Calculated properties

| Compound | Space group | System | Theory | Remark | Highest zone-center phonon [cm-1] |
|---|---|---|---|---|---|
| Rb2PbSnI6 | P4/mmm | - | PET-MAD-S 1.6 (machine-learned potential) | without LO-TO splitting | 124 |
| MoAsBr | R3m, #160 | under 0.5 GPa | PET-MAD-S 1.6+D3(BJ) (machine-learned potential) | without LO-TO splitting | 318 |